## ZnAu2Hf (P4/mmm, No. 123)
r2SCAN results
density of states within about 0.2 eV of the Fermi level: 0.588 states/eV per atom
mean Fermi velocity: 6.225 10⁵ m/s
Drude plasma energy (mean over directions): 6.581 eV
Drude plasma energy (in the basal plane): 7.069 eV
resistivity times mean free path, ρλ (mean over directions): 8.785 10⁻¹⁶ Ω m²
resistivity times mean free path, ρλ (in the basal plane): 7.321 10⁻¹⁶ Ω m²